Calculated properties

- rhombohedral Na2Hf3BS4 in R-3m: r²SCAN E_f -1.53 eV/atom
- hexagonal Zr5Pb3Te in P63/mcm: r²SCAN E_f -0.49 eV/atom
- orthorhombic Cd3GaSb3 in Pna21: r2SCAN+rVV10 E_f -0.02 eV/atom
- monoclinic ordered LiIn0.5Ga0.5Te2 in Pm: HSEsol E_f -0.72 eV/atom